First-principles data

Compound	Space group	Functional	Remark	Result	observed
Sr2ZrPbO6	Amm2	PBE	-	mass per unit volume 6.197 g/cm^3; mean nearest-neighbor separation 2.186 angstrom; lattice constant a 8.433 angstrom; unit-cell edge length b 5.985 angstrom; lattice parameter c 6.049 angstrom; average distance from the Pb site to its 4 nearest neighbors 2.135 angstrom	-
ordered AgInI0.5Cl0.5Br	P4mm	PBE	-	mass per unit volume 4.268 g/cm^3; mean nearest-neighbor separation 2.892 angstrom; lattice constant a 5.532 angstrom; lattice parameter c 9.758 angstrom; average distance from the Ag site to its 2 nearest neighbors 2.766 angstrom	-
TiGe2S2O4	P1	r2SCAN	-	mass per unit volume 3.338 g/cm^3; mean nearest-neighbor separation 1.856 angstrom; lattice constant a 5.005 angstrom; unit-cell edge length b 5.840 angstrom; lattice parameter c 5.980 angstrom; average distance from the Ti site to its 2 nearest neighbors 1.783 angstrom	-
fcc Co	-	PBEsol	-	mass per unit volume 9.392 g/cm^3; mean nearest-neighbor separation 2.452 angstrom; lattice constant a 3.467 angstrom; average distance from the Co site to its 12 nearest neighbors 2.452 angstrom	density 8.8 g/cm³ (fcc, 298 K), a = 3.544 Å (fcc, high-temperature phase)
elpasolite Cs2LiLaCl6	-	PBEsol	-	mass per unit volume 3.498 g/cm^3; mean nearest-neighbor separation 2.809 angstrom; lattice constant a 10.58 angstrom; average distance from the La site to its 6 nearest neighbors 2.740 angstrom	a = 10.724 Å (elpasolite (cubic K2NaAlF6 type), powder X-ray diffraction); Cs2LiLaCl6 (elpasolite, Fm-3m): density 3.3 g/cm³ (single crystal, Ce-doped)
FeBr2	P42/mnm	PBE	not the ground state	mass per unit volume 4.704 g/cm^3; mean nearest-neighbor separation 2.587 angstrom; lattice constant a 6.308 angstrom; lattice parameter c 3.826 angstrom; average distance from the Br site to its 3 nearest neighbors 2.631 angstrom	FeBr2 (P-3m1): density 4.6 g/cm³
ZrSi2Ge3	I-4m2	PBEsol	-	mass per unit volume 4.307 g/cm^3; mean nearest-neighbor separation 2.443 angstrom; lattice constant a 3.934 angstrom; lattice parameter c 18.20 angstrom; average distance from the Zr site to its 4 nearest neighbors 2.654 angstrom	-
CdSiO3	C2/m	r2SCAN	-	mass per unit volume 5.837 g/cm^3; mean nearest-neighbor separation 1.808 angstrom; lattice constant a 11.61 angstrom; unit-cell edge length b 2.871 angstrom; lattice parameter c 6.711 angstrom; β angle of the conventional unit cell 106.5 deg	CdSiO3 (rhombic): density 4.93 g/cm³
TiSTe	P6_3mc	PBE+D3(BJ)	-	mass per unit volume 5.146 g/cm^3; mean nearest-neighbor separation 2.536 angstrom; lattice constant a 3.488 angstrom; lattice parameter c 12.71 angstrom; average distance from the Ti site to its 6 nearest neighbors 2.604 angstrom	-
MgGaScO4	Imma	PBEsol	-	mass per unit volume 4.308 g/cm^3; mean nearest-neighbor separation 2.007 angstrom; lattice constant a 5.996 angstrom; unit-cell edge length b 6.124 angstrom; lattice parameter c 8.524 angstrom; average distance from the Sc site to its 6 nearest neighbors 2.092 angstrom	-
SiGe9	R3m	LDA	-	mass per unit volume 5.159 g/cm^3; mean nearest-neighbor separation 2.417 angstrom; lattice constant a 3.960 angstrom; lattice parameter c 48.48 angstrom; average distance from the Si site to its 4 nearest neighbors 2.404 angstrom	-
GaAl5P6	Cm	r2SCAN	-	mass per unit volume 2.643 g/cm^3; mean nearest-neighbor separation 2.367 angstrom; lattice constant a 16.85 angstrom; unit-cell edge length b 3.868 angstrom; lattice parameter c 7.735 angstrom; β angle of the conventional unit cell 103.3 deg	-